[SevenNet-0 (machine-learned potential)] Ag3 Au1 Sr4 (No. 25): B0 = 30 GPa
[MACE-MPA-0 (machine-learned potential)] Bi2 Mg1 O6 (No. 162): B0 = 100 GPa
[MACE-MPA-0 (machine-learned potential)] Cd2 Si1 Te4 (No. 121), with the lattice vectors of Hg2SiTe4: B0 = 20 GPa
[hybrid DFT (HSE06)] Pd1 Si1 Ti1 (No. 186): B0 = 164 GPa
[DFT-PBEsol] Al1 Co2 Fe2 (No. 166): B0 = 199 GPa
[DFT (r2SCAN)] As2 Pb2 Sr1 (No. 164): B0 = 39 GPa
[HSE12] Cu2 W1 Zn1 (No. 123): B0 = 168 GPa
[hybrid DFT (HSE06)] Au1 P1 Sr1 (No. 119): B0 = 70 GPa